{"compound": "In₄TeSe₂S", "space_group": "P3m1", "method": "PBE+D3(BJ)", "remark": "doubtful: the gap is so narrow that the bands may be inverted", "hole mass (harmonic mean over directions) [m_e]": 0.177}
{"compound": "RbKNb₂O₆", "space_group": "P4/mmm", "system": "uniaxial strain ∥ [001]: +1.6%, transverse dimensions constant", "method": "PBE", "remark": "doubtful", "hole mass (harmonic mean over directions) [m_e]": 1.533}